Computed values

Formula & Symmetry & Case & Functional & Remark & Result & experiment \\
\hline
Ta$_{2}$NbN$_{3}$ & P$\bar{6}$, no. 174 & Zr$_{\mathrm{Ta}}$ (3-fold site), 25% Zr & WC & - & mean density of states in a window of roughly ±0.4 eV centred on E$_{F}$ 0.138 states/eV per atom & - \\
AuCuSn$_{2}$ & P3m1, no. 156 & In$_{\mathrm{Sn}}$ (site 1 of 6), 16.7% In & GGA-PBE & - & mean density of states in a window of roughly ±0.4 eV centred on E$_{F}$ 0.354 states/eV per atom & - \\
Ni12Al2BiSb & Fmm2 & - & SCAN & - & mean density of states in a window of roughly ±0.4 eV centred on E$_{F}$ 0.772 states/eV per atom & - \\
Ge$_{3}$Si$_{2}$C & P3m1, no. 156 & C$_{\mathrm{Si}}^{0}$ (site 1 of 2), 24-atom cell & GFN1-xTB (tight binding) & - & mean density of states in a window of roughly ±0.4 eV centred on E$_{F}$ 0.146 states/eV per atom & - \\
TiWRh$_{2}$ & P4/mmm, no. 123 & - & GGA-PBE & - & mean density of states in a window of roughly ±0.4 eV centred on E$_{F}$ 0.871 states/eV per atom & - \\
FeW & Pm$\bar{3}$m, no. 221 & - & LDA & - & mean density of states in a window of roughly ±0.4 eV centred on E$_{F}$ 1.107 states/eV per atom; spin polarisation of the electronic states near the Fermi level 35.26 %; max. atomic spin moment m$_{s}$ 1.522 Bohr magnetons & - \\
Sc4Ir7Si6 & Im-3m & Ti substituting for Sc, 1 in 8 & AM05 & - & mean density of states in a window of roughly ±0.4 eV centred on E$_{F}$ 0.441 states/eV per atom & - \\
L12 PdNi$_{3}$ & Pm$\bar{3}$m, no. 221 & Au$_{\mathrm{Ni}}$, 4.17% Au & vdW-DF & - & mean density of states in a window of roughly ±0.4 eV centred on E$_{F}$ 1.537 states/eV per atom; spin polarisation of the electronic states near the Fermi level -64.92 %; total spin moment m$_{s}$ of the cell 17.23 Bohr magnetons; max. atomic spin moment m$_{s}$ 0.686 Bohr magnetons & - \\
TaWS$_{3}$Se & P3m1, no. 156 & v$_{\mathrm{S}}^{0}$ (site 1 of 3), 24-atom cell & PBE+D3(BJ) & doubtful & mean density of states in a window of roughly ±0.4 eV centred on E$_{F}$ 0.395 states/eV per atom & - \\
TaWS4 & P-6m2 & neutral W vacancy, 24-atom cell & r²SCAN & - & mean density of states in a window of roughly ±0.4 eV centred on E$_{F}$ 0.615 states/eV per atom & - \\
Co$_{2}$NiRuSi$_{8}$ & Fmmm, no. 69 & Co$_{\mathrm{Si}}^{0}$, 24-atom cell & GGA-PBE & - & mean density of states in a window of roughly ±0.4 eV centred on E$_{F}$ 0.425 states/eV per atom; spin polarisation of the electronic states near the Fermi level -3.20 %; total spin moment m$_{s}$ of the cell 0.657 Bohr magnetons; max. atomic spin moment m$_{s}$ 0.604 Bohr magnetons & - \\
Fe2P-type Pt$_{2}$Ge & - & - & LDA & - & mean density of states in a window of roughly ±0.4 eV centred on E$_{F}$ 0.214 states/eV per atom & - \\
corundum-type titanium(III) oxide & R$\bar{3}$c, no. 167 & - & GGA-PBEsol & doubtful & mean density of states in a window of roughly ±0.4 eV centred on E$_{F}$ 0.471 states/eV per atom & - \\
Pd3PAs & Pmm2 & - & LDA & - & mean density of states in a window of roughly ±0.4 eV centred on E$_{F}$ 0.651 states/eV per atom & - \\
TiNbCN & P-6m2 & neutral N vacancy (next to 1 Nb and 4 Ti), 36-atom cell & r2SCAN+rVV10 & - & mean density of states in a window of roughly ±0.4 eV centred on E$_{F}$ 0.450 states/eV per atom & - \\
Ta$_{6}$NiZn & Pm$\bar{3}$, no. 200 & Cd$_{\mathrm{Zn}}$, 1 in 4 & optB88-vdW & doubtful & mean density of states in a window of roughly ±0.4 eV centred on E$_{F}$ 1.051 states/eV per atom & - \\
NbSnSe$_{3}$S & Pm, no. 6 & - & PBE+D3(BJ) & - & mean density of states in a window of roughly ±0.4 eV centred on E$_{F}$ 0.367 states/eV per atom; formation energy referenced to the P2/m phases of NbSnS$_{4}$ and NbSnSe$_{4}$ -5.237 meV/atom & - \\
face-centered cubic gold & - & - & optB88-vdW & - & mean density of states in a window of roughly ±0.4 eV centred on E$_{F}$ 0.327 states/eV per atom; Voigt–Reuss–Hill shear modulus 18.47 GPa; Hill Young's modulus E$_{H}$ 53.17 GPa; elastic tensor component C$_{11}$ 159.4 GPa; elastic tensor component C$_{12}$ 138.5 GPa; elastic tensor component C$_{44}$ 27.05 GPa & shear modulus 28 GPa (hard), Young's modulus 80 GPa (fcc, 293 K), C11 190 GPa (fcc, 298 K), C12 157 GPa (fcc), C44 42.4 GPa (fcc, single crystal, 300 K) \\
indium bismuthide & P4/nmm, no. 129 & under +0.5% of biaxial strain in the (001) plane & GGA-PBE & - & mean density of states in a window of roughly ±0.4 eV centred on E$_{F}$ 0.369 states/eV per atom & - \\
ordered Mg$_{0.5}$Cd$_{0.5}$Ag & Fm$\bar{3}$m, no. 225 & v$_{\mathrm{Ag}}^{0}$, 32-atom cell & r2SCAN+rVV10 & - & mean density of states in a window of roughly ±0.4 eV centred on E$_{F}$ 0.283 states/eV per atom & - \\
WZr3S2Se6 & P3m1 & neutral Se vacancy (site 3 of 6), 36-atom cell & LDA & - & mean density of states in a window of roughly ±0.4 eV centred on E$_{F}$ 0.373 states/eV per atom & - \\
NbMoCo$_{2}$Si$_{2}$ & Pmn2$_{1}$, no. 31 & - & LDA & doubtful: the average over energy may be far from the value at the Fermi level itself, and can even change the other way & mean density of states in a window of roughly ±0.4 eV centred on E$_{F}$ 0.624 states/eV per atom & - \\
hafnium & Cmcm, no. 63 & Zr$_{\mathrm{Hf}}$, under +0.75% of biaxial strain in the (10-10) plane, 12.5% Zr & LDA & - & mean density of states in a window of roughly ±0.4 eV centred on E$_{F}$ 0.942 states/eV per atom & - \\
ordered Sn$_{0.25}$Ge$_{0.75}$ & Fmm2, no. 42 & As$_{\mathrm{Sn}}$, 1 in 8 & r²SCAN & doubtful & mean density of states in a window of roughly ±0.4 eV centred on E$_{F}$ 0.135 states/eV per atom & - \\